Calculated properties

- amorphous phase of InGaZnO4 (270 K/ps quench), O atom (bonded to 3 In and 1 Zn; 3.86 Å from the defect) at interstitial H (charge +1; as a hydroxyl; nearest metals Zn at 2.4 Å, Zn at 2.5 Å, Ga at 2.6 Å, In at 2.8 Å and Zn at 2.8 Å): LAK on r²SCAN geometries (remark: such values missed their lab check; a learned potential made the glass; includes a lasting rearrangement of the glass) C_Q(¹⁷O) 2.16 MHz